Formula & Symmetry & System & Functional & Remark & Computed band gap [eV] \\
\hline
BaPt5 & P6/mmm, hexagonal & - & PBEsol & - & 0.00 \\
AlGaNP & Pmm2, orthorhombic & - & HSE06 & doubtful & 0.41 \\
TiPtGe & P-62m & - & r2SCAN-L & - & 0.00 \\
GaNbNi4 & P-1, triclinic & - & BEEF-vdW & - & 0.00 \\
CaCu2Ru & R3m, rhombohedral & - & PBEsol+SOC & - & 0.00 \\
MgZrIn6 & P4/mmm & - & LDA & - & 0.00 \\
Cu2InSr2 & Immm, orthorhombic & - & r²SCAN & - & 0.00 \\
Ag2CdS2Se2Sn & Fmm2, orthorhombic & - & PBEsol+SOC & - & 0.00 \\
Cu2IrHg & P4/mmm & - & HSE03 & - & 0.00 \\
BeZnTe2 & P-4m2 & -0.75% uniaxial strain along [001] & DSH & - & 2.86 \\
ordered Sn0.5Ge0.5O & P4/nmm, tetragonal & [100] axis strained uniaxially by +2% & HSE06 & - & 1.22 \\
AuLa2LiO2Te2 & P-4m2, tetragonal & biaxial ε∥ = +1.5%, (001) plane & HSE06 & - & 2.19 \\